Calculated properties

Compound & Symmetry & Case & Method & Isotropic ¹⁴N hyperfine coupling a [MHz] & Axial ¹⁴N hyperfine coupling b (A∥ = a + 2b) [MHz] & Quadrupole coupling eQVzz/h of ¹⁴N [MHz] & Net spin on the atom (in its Voronoi cell) [electrons] \\
\hline
wurtzite AlN & P63mc & Be on Al's site next to Si on Al's site, charge +1, spin 1/2, about Cs symmetry, nucleus: N with 4 Al at 1.89 Å, 2.89 Å from the atom with the most spin & DD-PBE0 on HSE06 geometries & 3.54 & 2.58 & 0.20 & 0.044 \\